{"compound": "antifluorite Li₂S", "space_group": "Fm-3m, #225", "system": "biaxially strained by +2% in the (001) plane", "method": "HSE06@PBE", "theoretical band-gap energy [eV]": 4.18}